Computed values

Calculations on intermetallic LaThAl<sub>2</sub> (space group Amm2) (ISPIN = 1) with DFT (r2SCAN) yield a density of 6.26 g/cm³, a cohesive energy of 4.61 eV/atom and a states at Fermi level of 1.101 per eV per atom.

With r2SCAN+rVV10, we obtain for LiKSi<sub>2</sub>O<sub>5</sub> (space group P2<sub>1</sub>) a bulk modulus of 47 GPa.